First-principles data

* Cr2Cu2SbS6 in C2/m: MACE-MPA-0 (machine-learned potential) maximum zone-centre vibrational frequency of the computational cell 408.9 cm-1
* ZrSn4S7Se3 in P3m1, point defect S_i^{×}, 45 atoms per supercell, pure elements as reference: PET-OMat-S+D3(BJ) (machine-learned potential) energy of formation 0.70 eV
* Hf2MoPtSi2 in Pmc21: mBEEF electronic DOS in a window of about ±0.4 eV centered on the Fermi energy 0.634 states/eV per atom
* TbNi2Si2 in I4/mmm, point defect Cu_Si, sublattice concentration 1/10: PBEsol a-axis length 3.909 angstrom, c-axis length 9.485 angstrom, avg. dopant–NN distance (5 neighbors) 2.377 angstrom, ΔV_atom/V_atom 0.239 %
* (101) Mg2Rh3In surface in P4/mmm, 11.9-Å-thick slab: rev-vdW-DF2 E_vac − EF 4.08 eV
* (111) Se surface in Pm-3m, 9.7-Å-thick slab: LDA surface energy σ 0.48 J m-2 [lab value: Se (P3121): mean surface energy = 0.291 J/m² (sessile drop)]
* (11-20) PtAuAg2 surface in P-6m2, 4.2-Å-thick slab: EAM (force field) surface energy σ 1.54 J m-2
* (100) BaCuPS4 surface in I-4, 16.9-Å-thick slab: PBEsol electron affinity χ 2.94 eV
* MgRuGa, (110) film, about 14 Å thick, with Sn for the outermost Ga: r2SCAN electronic DOS in a window of about ±0.2 eV centered on the Fermi energy 0.654 states/eV per atom
* skutterudite RhAs3, point defect Co_Rh, sublattice concentration 1/8: HSE06 computed occupied-unoccupied gap 0.111 eV
* FePt2Ga in I4/mmm: r2SCAN mean atomic volume 14.3 A^3/atom
* NiAs-type AlP in P6_3/mmc, point defect Nb_Al, sublattice concentration 1/24: r2SCAN electronic DOS in a window of about ±0.4 eV centered on the Fermi energy 0.203 states/eV per atom